Simulation summary

Within LAK on r2SCAN geometries, an O atom (bonded to 2 In and 1 Zn; 3.19 Å from the defect) at an O vacancy holding one H (charge +1; as H on metal; the missing O was bonded to 1 Ga and 3 Zn; nearest metals Ga at 1.7 Å, Zn at 2.1 Å, Zn at 2.4 Å, Zn at 2.8 Å and Zn at 3.3 Å) in amorphous In-Ga-Zn oxide (In:Ga:Zn = 1:3:6) (remark: such values missed their lab check; a learned potential made the glass) is found to have a ¹⁷O quadrupolar coupling constant C_Q of 5.36 MHz. The reaction AlMe3 → AlMe2* + Me* (dissociative adsorption) on Mo(110) with a 0.5 ML p(2×1) O overlayer in threefold hollow sites (periodic surface cell, 1.12 nm²) was studied in r2SCAN+rVV10, where its ZPE(adsorbed state before reaction) − ZPE(separated reactants) equals 0.04 eV and its difference in zero-point energy between the product and the separated reactants (product minus reactants) equals 0.06 eV. The reaction SiH2Cl* + H* → SiH2* + HCl(g) (elimination from an adsorbed fragment; the group's Cl leaves with the other site's H, and its Si atom bonds to that site) at an atom of a step's edge and a top atom bonded to it (C-SiH2Cl and Si-H) on otherwise H-covered 4H-SiC(0001) with bilayer steps (2.62 nm² cell) was studied in rev-vdW-DF2//r2SCAN+rVV10 (remark: not checked against measurements; the initial surface has a lower form), where its reaction energy to the separated products equals 2.47 eV and its reaction energy to the adsorbed products, before desorption equals 2.24 eV. A nickel substitutional on gallium (Ni(Ga)) in ZB gallium(III) arsenide (total magnetic moment 2 μB for q = -1 and 1 μB for q = -2) was studied in hybrid DFT (HSE06) (remark: such barriers missed their lab check, and real ones can be far lower), where its classical barrier for electron capture at charge state -1 (configuration-coordinate diagram) equals 0.00 eV, its Marcus-theory energy barrier to electron capture, initial charge -1 equals 0.00 eV and its Marcus activation energy for hole capture by the defect in charge state -2 equals 2.31 eV. YCu2Sn2 (#129) was studied in DFT (r2SCAN), where its unit cell dimension a equals 4.345 angstrom and its unit-cell edge length c equals 10.723 angstrom. Within rev-vdW-DF2 on r2SCAN+rVV10 geometries, one K atom on free-standing monolayer 1T-HfSe2 with one Se vacancy in the upper face (remark: the same calculation in r2SCAN+rVV10 missed its lab check; may not be converged) is found to have a transition-state energy for penetration relative to the free atom of 2.29 eV and an energy at the through-sheet saddle point with respect to an adatom on the defect-free sheet of 4.79 eV. Within DFT (r2SCAN), an extra Cu atom in amorphous Sc2O3 (charge 0, mean over cells' lowest sites) (remark: a learned potential made the glass; charge or spin leaves the guest in some cells) is found to have a QB(Cu) of 0.30 e and a total spin moment of the cell of 1 μB. initially bare wurtzite ZnO(10-10), after replacing 3.0 O per nm² by 2 F each (1.34 nm² cell) was studied in rev-vdW-DF2//r2SCAN+rVV10, where its vacuum level offset between the modified and unmodified surfaces (modified minus unmodified), referenced to the bulk-like region of the slab equals 0.87 eV. Within DFT (LDA), wurtzite Al0.67Sc0.33N with 4.17% Ti on the cation sublattice and 4.17% C on the anion sublattice (unstressed, disorder represented by a single Al30Sc16Ti2C2N46 quasirandom cell) is found to have a κ⊥ (static, perpendicular to c, fixed strain) of 10.37 and a static relative permittivity εr along c at constant strain of 15.13. The band of the umbrella of CH3 bonded to Si (3 modes per cell) at the reacting site after the step SiMe3(NMe2) → SiMe3* + NMe2* on clean (-111) surface of HfO2 in the monoclinic phase (supercell cross-section 1.3 nm²) was studied in r2SCAN+rVV10 (remark: such values missed their lab check in r2SCAN+rVV10; the product may have lower forms), where its lowest harmonic frequency in the band equals 1256 cm-1, its ν̃_harm of the band's highest-wavenumber component equals 1270 cm-1, its harmonic infrared absorption frequency for surface-normal polarisation equals 1268 cm-1 and its harmonic wavenumber for an electric field parallel to the surface equals 1258 cm-1. The etch step (*N)2(*NH)Si(OH) + H2O(g) → (*N)2Si(OH)2···*NH2 (H2O adding across the Si-N back bond (to *NH), with a neighbouring group of the surface as the proton's relay) on β-Si3N4(0001) slab capped with 6.0 OH/nm² and 6.0 NH/nm² (supercell cross-section 1.50 nm²) was studied in transition-state theory on HSE06-D3(BJ)//r2SCAN+rVV10 with a ωB97M-V cluster correction (remark: r2SCAN+rVV10 missed its lab check on barriers; the surface is metastable, as it has a lower form), where its log₁₀[r(1 Torr, 25 °C)/s⁻¹] for reaction from the gas phase (r per free site) equals -22.2, its log₁₀[r(1 Torr, 250 °C)/s⁻¹] for reaction from the gas phase (r per free site) equals -12.2, its log₁₀[r(1 Torr, 600 °C)/s⁻¹] for reaction from the gas phase (r per free site) equals -6.9, its log10 of the elementary-step rate constant in s⁻¹ from the adsorbed state at T = 25 °C equals -20.5, its log10 of the elementary-step rate constant in s⁻¹ from the adsorbed state at T = 250 °C equals -6.9 and its log10 of the elementary-step rate constant in s⁻¹ from the adsorbed state at T = 600 °C equals 0.3. Within DFT (r2SCAN), the 12 O atoms (those within 4 Å of the defect) at an O vacancy (charge 0; the missing O was bonded to 1 In and 3 Zn; nearest metals In at 1.7 Å, Zn at 1.7 Å, Zn at 1.7 Å, Zn at 2.6 Å and Zn at 3.3 Å) in a-InZnO (In:Zn = 1:1) (remark: not checked against measurements; a learned potential made the glass) is found to have a mean O 1s ΔBE (initial state, same atoms, defective minus defect-free) of 0.01 eV. An H atom (of a hydroxyl; nearest O at 0.968 and 2.77 Å; its O has In at 2.21 Å (which has 5 O), In at 2.25 Å (6 O)) at interstitial H (charge -1; as a hydroxyl; nearest metals In at 2.6 Å, In at 2.6 Å, Zn at 2.7 Å, Zn at 2.8 Å and Zn at 3.0 Å) in amorphous indium gallium zinc oxide with an atomic ratio of In:Ga:Zn = 2:1:2 was studied in LAK on r2SCAN geometries (remark: such values missed their lab check, which had only other elements; a learned potential made the glass; it may ionize in a larger cell; metals trap two of the electrons, and in HSE06 such forms are almost never as stable as charge +1; includes a lasting rearrangement of the glass), where its C_Q (e²qQ/h) of ²H equals 0.304 MHz and its quadrupolar asymmetry parameter ηQ equals 0.01. Within r2SCAN+rVV10, hydroxylated bixbyite In2O3(111), with 3.4 bridging OH per nm², after adsorbing 2.3 HF per nm² (1.78 nm² cell) (remark: a rebuilt layer, which a real surface needn't reach) is found to have a valence band maximum of the slab's upper half relative to vacuum of -6.83 eV and a lowest unoccupied state in the upper half of the slab, referenced to the vacuum level of -5.04 eV. the Σ5 (001) twist grain boundary in C11b MoSi2 was studied in DFT (r2SCAN), where its distance from the centre of the largest interstitial void to the nearest atomic nucleus equals 2.12 angstrom. An In atom (bonded to 3 C, and to O of the surface) of intact adsorbed InEt3 on α-cristobalite SiO2(101) with 4.9 single silanols per nm² (coverage 0.61 per nm²) was studied in r2SCAN ΔSCF on r2SCAN+rVV10 geometries (remark: not checked against measurements), where its core-level In 3d5/2 binding-energy shift (relative to In bonded to 3 C in gaseous InEt3) equals -1.04 eV, its initial-state part of the In 3d5/2 shift (relative to In bonded to 3 C in gaseous InEt3) equals -0.40 eV and its final-state (screening) part of the In 3d5/2 shift (relative to In bonded to 3 C in gaseous InEt3) equals -0.64 eV.